Simulation summary

- BaLa2O2 (I4/mmm), (101) surface, 12.2 Å film: r2SCAN-L (remark: doubtful: it includes the strain energy of another functional's geometry) surface energy 0.6 J/m²